PBEsol gives Pd5Ge2Si3 [C2/m] an average first-shell bond length around the Pd site of 2.880 Å.
EAM (force field) predicts that CoNi2Pd2 [R3m] has a lowest zone-center optical phonon frequency (negative if imaginary) of 57.20 1/cm.
SevenNet-l3i5 (machine-learned potential) gives AgLaO3 [R-3c] (initialized in the R-3c phase) a V/N of 14 Å³ per atom.
LDA gives ordered Sn0.5Ge0.5Se2 [P2/m] (remark: doubtful) a density of states within about 0.2 eV of the Fermi energy of 0.190 states/eV per atom.
PBEsol predicts that Ti6VC2N5 [R3m] has a density of states within about 0.4 eV of the Fermi energy of 0.388 states/eV per atom.
Measurements on NTi (Fm-3m) find a shear modulus of 192 GPa (cubic), a Young's modulus of 440 GPa, a C11 of 631 GPa (cubic) and a C12 of 171 GPa (cubic). PBEsol predicts that rock-salt NTi [Fm-3m] has a density of states within about 0.2 eV of the Fermi energy of 0.400 states/eV per atom, a mean Fermi speed of 7.371 10⁵ m/s, a G_Hill of 200.2 GPa, a VRH-averaged elastic modulus E of 491.8 GPa, a c11 of 642.5 GPa and a c12 of 131.6 GPa.
PBE predicts that InO3Sc [R3c] has a c13 of 106.1 GPa, a c33 of 221.2 GPa, a c44 of 67.47 GPa, a Poisson's ratio (Voigt–Reuss–Hill average) of 0.315, a longitudinal wave speed cL in a polycrystal of 6.797 km s⁻¹ and a shear sound speed (polycrystalline) of 3.531 km s⁻¹.
PBE predicts that NiPdSi2 [Pmn21] has a heat of formation of -0.5 eV per atom.
PBEsol gives B2Ba2CaO6 [C2/m] (-3% equibiaxial strain in (001), other strain components zero) a strain-induced change in total energy of 23.72 meV/atom and a mean in-plane normal stress in the tension-positive convention of -9.658 GPa.
PBE+U predicts that CoK3O8V2 [C2/m] has a cell parameter a of 9.831 Å, a lattice parameter b of 5.804 Å, a cell length c of 7.529 Å and a lattice parameter β (conventional cell) of 92.00 °.
MACE-MPA-0 (machine-learned potential) predicts that TaSiCSn [P3m1] (remark: without LO-TO splitting) has a highest-frequency Γ mode without LO–TO splitting of 734 1/cm.
WC gives ZrTaN2 [P-6m2] a density of states within about 0.2 eV of the Fermi energy of 0.354 states/eV per atom and a mean Fermi speed of 4.601 10⁵ m/s.